With DFT (r2SCAN), we obtain for La replacing Ti at the interface between C49-TiSi2(131) and Si(111) (1.3×10¹⁴ per cm²) (remark: an idealized interface; this method failed its lab check) an electron barrier height of 0.57 eV and a Schottky barrier height for holes of 0.21 eV.
With r2SCAN with HSE06 band edges, we obtain for ZrO2 with a largely disordered Ca3Mo metal gate (remark: a learned potential made the glass; doubtful) a p-type Schottky barrier of 4.363 eV.
With r2SCAN+rVV10 with HSE06 band edges, we obtain for the Tl(10-10)/monolayer PbI2 contact (remark: this method failed a lab check: a barrier's change between two contacts, against spectra) a p-type Schottky barrier of 2.974 eV.
With r2SCAN+rVV10, we obtain for the L12 HfIr3(110)/cubic MgAl2O4(110) interface (remark: this method failed a lab check: work of separation) a W_sep of 1.93 J/m².
Calculations on Al(001) on Ta-ended TaB2(0001) (aluminium diboride structure) with r2SCAN+rVV10 yield a W_sep of 4.46 J/m², an effective work of adhesion min(W_sep, 2γ_metal) of 2.39 J/m², a contact angle θ of 0 degrees and an interface spacing of 2.19 Å.
Calculations on the monoclinic Ag2SiS3(10-1)/trigonal HfSe2(0001) interface with r2SCAN+rVV10 with HSE06 band edges yield a barrier height for holes going from Ag2SiS3 to HfSe2 of -0.25 eV and a barrier height for electrons going from HfSe2 to Ag2SiS3 of 1.26 eV.
With DFT (r2SCAN), we obtain for AlGaN2(000-1) with a PdPb2 overlayer an interface energy of 1.92 J/m².
With r2SCAN with HSE06 band edges, we obtain for Nb3La on amorphous ZrO2 (remark: a learned potential made the glass; doubtful) a p-type Schottky barrier of 4.331 eV.
With r2SCAN+rVV10, we obtain for the orthorhombic Cr3C2(001)/triclinic HfZrO4(101) [baddeleyite (-101)] interface a shortest interatomic distance across the interface of 1.86 Å and a dipole-induced potential shift at the interface of 1.45 eV.
Calculations on the cubic LiZn(111)/HfO2(010) [Pbca] interface with r2SCAN+rVV10 yield a shortest interatomic distance across the interface of 1.80 Å and a dipole-induced potential shift at the interface of -0.62 eV.
With r2SCAN+rVV10, we obtain for the orthorhombic As2SO6(001)/trigonal Te(10-10) interface a W_sep of 0.22 J/m², a shortest interatomic distance across the interface of 3.15 Å and a dipole-induced potential shift at the interface of -0.06 eV.
With hybrid DFT (HSE06), we obtain for the tetragonal AlInAs2(100) [zincblende (110)]/cubic CuBr(110) interface (remark: not checked against measurements) a barrier height for holes going from AlInAs2 to CuBr of 0.70 eV and a barrier height for electrons going from CuBr to AlInAs2 of -0.07 eV.
Calculations on the tetragonal ZrO2(101)/orthorhombic Al2TiO5(010) interface with r2SCAN+rVV10 yield a W_sep of 1.76 J/m², a shortest interatomic distance across the interface of 1.82 Å and a dipole-induced potential shift at the interface of -0.76 eV.
With r2SCAN+rVV10, we obtain for the Al3Sc(111)/CoSi(001) interface an interface spacing of 1.90 Å.
Calculations on Ti5Si3 on Si(111), with segregated Ca with DFT (r2SCAN) yield an interface energy of 0.86 J/m².
With DFT (r2SCAN), we obtain for Mn3Ni on amorphous HfO2 (remark: a learned potential made the glass; this method failed a lab check: effective work function on HfO₂) a gate electrode EWF of 4.186 eV.